Simulation summary

barium lanthanum oxide (Ba3La4O9) in No. 146
functional: an optimally tuned hybrid (PBE-based, with a spin-orbit correction)
calculated smallest vertical gap minus fundamental gap at the optimally tuned hybrid level: 0.00 eV

Y3SiN2 in No. 59
functional: r2SCAN+rVV10
density ρ: 5.11 g/cc
energy relative to competing phases: 137 meV per atom
cohesive energy (E_coh): 6.10 eV per atom
D(EF): 0.22 per eV per atom

Zn3In2Te6 in C2
functional: r2SCAN+rVV10
total magnetic moment per atom: 0.00 Bohr magnetons per atom

Sc-Pb compound Sc5Pb3 in No. 193
functional: r2SCAN+rVV10
remark: the magnetic order is undecided
total magnetic moment per atom: 0.00 Bohr magnetons per atom

Ho2PSe in Pmmn
functional: DFT-r2SCAN
E_form: -2.02 eV per atom

MgZnSn2As2P2 in No. 5
functional: DFT-r2SCAN
E_form: -0.33 eV per atom

scheelite-type barium molybdate in No. 88
functional: r2SCAN+U+rVV10
density ρ: 5.00 g/cc
energy relative to competing phases: -89 meV per atom
expt.: density 4.975 g/cm³ (scheelite)

ThNiAl in P-62m
functional: DFT-r2SCAN
square root of the Fermi-surface average of v_F²: 3.61 10⁵ m/s
ωp,a: 2.18 eV
ωp,b: 2.18 eV
plasma frequency along the c axis: 3.44 eV

Ca3PN in No. 221
functional: DFT-HSE06
total magnetic moment per atom: 0.00 Bohr magnetons per atom

lithium yttrium nickel germanide (LiYNi2Ge2) in No. 164
functional: DFT-r2SCAN
density ρ: 6.42 g/cc
energy relative to competing phases: -9 meV per atom
cohesive energy (E_coh): 4.43 eV per atom
D(EF): 0.49 per eV per atom

breyite (CaSiO3) in P-1
functional: r2SCAN+rVV10, averaged at 300 K
average hole effective mass: 3.11 mₑ

Cu5Au4Al in P-1
functional: r2SCAN+rVV10
E_form: -0.12 eV per atom